Computed values

| Formula | Symmetry | System | Functional | Average surface stress (f_xx + f_yy)/2 (positive in tension) [N/m] |
|---|---|---|---|---|
| CaAs2 | P21/m | (100) surface, ending in Ca over As | r²SCAN | -0.1 |
| Ca4Ni3C5 | C2/m | (010) surface, ending in Ca4Ni3C5 over Ca4Ni3C5 | r²SCAN | 0.1 |
| CsCl-type LuCd(111) | Pm-3m | top layer half a layer of Cd, then Lu | r²SCAN | 1.1 |
| TbZn3 | Pnma | (101) surface, ending in Zn over Tb | r²SCAN | 0.6 |
| Mg5Zn2(001) | C2/c | top layer Mg, then Zn | r²SCAN | 0.1 |
| ScMgAu2Zn2(10-10) | P-3m1 | top layer AuZn, then ScMg | r²SCAN | 0.6 |
| SnNbS2 | P63/mmc | (10-10) surface, ending in Nb over Sn2S4 | r²SCAN | -0.2 |
| ScNiP | Pnma | (001) surface, ending in Ni over P | r²SCAN | 0.8 |
| Mg3Pd4In | I4/mmm | (114) surface, ending in Mg3Pd4In over Mg3Pd4In | r²SCAN | 1.7 |
| Gd3ZnAlS7(10-10) | P6_3 | top layer half a layer of Zn, then S | r²SCAN | 0.1 |
| Ge5Te6(131) | C2/m | top layer Ge5Te6, then Ge5Te6 | r²SCAN+rVV10 | 0.4 |
| DyCrO4 | I41/amd | (101) surface, ending in O over CrO and O | r²SCAN | 0.5 |
| Y3Ir(100) | Pnma | top layer 2 Y, then Ir | r²SCAN | 1.2 |
| HoTl3(111) | Pm-3m | top layer HoTl3, then HoTl3 | r²SCAN | 1.8 |
| MnCo5Al6 | Cmmm | (100) surface, ending in MnCo5Al6 over MnCo5Al6 | r²SCAN | 2.6 |
| ordered Hf0.5Zr0.5N(10-11) | R-3m | top layer half a layer of Hf, then N | r²SCAN | 0.6 |